DFT results

According to r2SCAN+rVV10, Fm-3m LuS(100) on Pnma Co2Si(001) has a work of separation per unit area of 2.96 J/m2, a shortest distance across the interface of 2.27 Å and a work function difference (LuS minus Co2Si) of -2.36 eV.
At the a dielectric-dependent hybrid + spin-orbit coupling level, the SrSn0.5Hf0.5O3/Ag0.5K0.5TaO3 interface on Ag0.5K0.5TaO3(001) shows a valence band offset ΔEv (positive if lower in Ag0.5K0.5TaO3) of -0.825 eV, a calculated band gap Eg of SrSn0.5Hf0.5O3 of 7.025 eV and a calculated band gap Eg of Ag0.5K0.5TaO3 of 3.584 eV.
At the r2SCAN+rVV10 level, orthorhombic SrZnO2(001) with a cubic Co(111) overlayer (remark: this method failed a lab check: work of separation) shows a work of separation per unit area of 1.70 J/m2.
According to r2SCAN+rVV10 with HSE06 band edges, trigonal HfSe2(0001) covered by orthorhombic Ag2SO4(001) has a valence band offset ΔEv (positive if lower in HfSe2) of -0.79 eV and a conduction band offset ΔEc (positive if lower in HfSe2) of 1.38 eV.
According to r2SCAN+rVV10, R-3m BaTiF6(01-12) on R-3c AlF3(01-12) has a work of separation per unit area of 1.31 J/m2, a shortest distance across the interface of 1.77 Å and a dipole-induced potential shift at the interface of -2.76 eV.
According to r2SCAN+rVV10 with HSE06 band edges, cubic ZnAl2O4(111) covered by orthorhombic SnWO4(010) has a valence band offset ΔEv (positive if lower in ZnAl2O4) of 1.78 eV and a conduction band offset ΔEc (positive if lower in ZnAl2O4) of -2.48 eV.
At the HSE06 + spin-orbit coupling level, the MgSe0.125S0.875/Zn0.625Hg0.375Se interface on ZnSe(001) shows a conduction band offset ΔEc (positive if lower in MgSe0.125S0.875) of -1.473 eV, a valence band offset ΔEv (positive if lower in Zn0.625Hg0.375Se) of -1.670 eV, a calculated band gap Eg of MgSe0.125S0.875 of 4.234 eV and a calculated band gap Eg of Zn0.625Hg0.375Se of 1.091 eV.
According to r2SCAN+rVV10, P-6m2 NbN(10-10) on Pbcn MgTe2O5(010) (remark: this method failed a lab check: work of separation) has a work of separation per unit area of 0.63 J/m2.